PbSnTeSe [P4/mmm]; PW91 (remark: doubtful: it includes the strain energy of another functional's geometry); E$_{mix}$ (ref. PbSnTe$_2$ and PbSnSe$_2$, both P4/mmm) 43.44 meV atom⁻¹
Sn$_2$Pb$_2$TeSe$_3$ [I4/mmm, tetragonal]; SCAN (remark: doubtful: it includes the strain energy of another functional's geometry); E$_{mix}$ (ref. PbSnTe$_2$ and PbSnSe$_2$, both P4/mmm) 29.04 meV atom⁻¹